{"formula": "2H-WSe2 (P63/mmc) with Zr on 4.17% of the W sites (6.7×10²⁰ cm⁻³)", "case": "bulk layered crystal, periodic array of neutral dopants, at the undoped r2SCAN+rVV10 lattice, no spin-orbit coupling", "xc": "HSE06 on r2SCAN+rVV10 geometries", "remark": "not checked against measurements; its carriers are neither clearly free nor bound", "energy of the conduction valley at 0.25 along K→H above the CBM, undoped host [eV]": 0.256, "Δ energy of the conduction valley 0.25 of the way from K to H above the CBM, doped vs. undoped [eV]": 0.023, "depth of the K valence valley below the VBM, undoped host [eV]": 0.190}